Calculated properties

| Compound | System | Method | Remark | ETS − E(separately adsorbed products) [eV] |
|---|---|---|---|---|
| HCOOH* → COOH* + H* on ethylbenzene-precovered Ru(101̄5) (1.8 molecules/nm²) | 1.69 nm² cell, PhEt: ethylbenzene | optB88-vdW//rev-vdW-DF2 | the same calculation in rev-vdW-DF2 missed its lab check on clean surfaces' barriers; the saddle is mainly another motion than the bond's breaking | 0.77 |